1. indium sulfide InS in P-6m2, no. 187, electrons: HSE06 with spin–orbit coupling maximum power factor divided by relaxation time at 600 K with a Seebeck coefficient magnitude of at least 100 μV/K 4.8 ×10¹⁰ W/(m K² s)